First-principles data

Compound & System & Method & Remark & log10 of the uptake rate on oxidised TiN over that on HfO$_2$ at 150 °C & log10 of the uptake rate on oxidised TiN over that on HfO$_2$ at 250 °C & log10 of the uptake rate on oxidised TiN over that on HfO$_2$ at 350 °C \\
\hline
TiN(111), with a full layer of O in the places of the next N, and H on one O in three versus amorphous HfO2 with 6.7 OH per nm² & initial uptake of tetrakis(dimethylamido)hafnium after the inhibitor butylphosphonic acid (100 Pa; a full layer wherever it stays), precursor at 10 Pa & transition-state theory on rev-vdW-DF2//r2SCAN+rVV10 (no better than guessing on published processes) & this method missed its lab check on sticking probabilities; first steps on ideal surfaces, not a film's selectivity; one patch of a glass that a learned potential made; this approach missed its lab check on selectivity; uptake on HfO2 is rough; uptake on oxidised TiN is rough & 9.7 & 10.1 & 10.3 \\